Calculated properties

| compound | space group | method | bulk modulus [GPa] |
|---|---|---|---|
| cubic ordered Sn₀.₃₇₅Si₀.₆₂₅ | #215 | GFN1-xTB (tight binding) | 73 |